[GGA-PBEsol] ScInN2 (space group R-3m): static k value = 42.9